First-principles data

monoclinic Mo<sub>4</sub>Pd<sub>3</sub>Pt<sub>5</sub> (C2, #5) by rMS-RPBEl (remark: doubtful: it includes the strain energy of another functional's geometry) -> ΔH<sub>mix</sub> relative to MoPt<sub>2</sub> (Immm) and MoPd<sub>2</sub> (Immm) -17.90 meV per atom